Computed values

* ordered Zn₂NBr₀.₅I₀.₅ in R3̄m: GGA-PBEsol calculated band gap 0.0 eV
* CuAlS₂ (copper aluminum disulfide) in P3m1: r²SCAN calculated band gap 0.3 eV [observed: CuAlS2 (chalcopyrite, I-42d): band gap 3.5 eV (direct)]
* Cu₂ZnSnSe₃S in Cm: HSE (remark: doubtful) calculated band gap 0.6 eV [observed: Cu2ZnSn(S0.25Se0.75)4 (alloy, kesterite, I-4): optical gap 1.1 eV (film, solar cell absorber, S/(S+Se) ratio by EDS, external quantum efficiency)]
* MnGa₂S₂Se₂ in P1: M08-HX calculated band gap 5.3 eV
* rutile germanium dioxide in P4₂/mnm, (110) biaxial strain, ε∥ = +2%, ε⊥ = 0: HSE calculated band gap 3.1 eV [observed: unstrained GeO2 (rutile, P42/mnm): optical gap 5.35 eV (direct-allowed transition)]
* Sc2Te in I4/mmm: WC calculated band gap 0.0 eV
* 27R-silicon carbide, biaxial ε∥ = +1.6%, (0001) plane: HSEsol calculated band gap 2.8 eV [observed: unstrained SiC (3C): band gap 2.3 eV (indirect; same value listed for 0 K and room temperature)]
* ordered ZnGa₀.₅Al₁.₅O₄ in R3̄m, (0001) biaxial strain, ε∥ = +2.4%, ε⊥ = 0: GGA-PBEsol calculated band gap 3.2 eV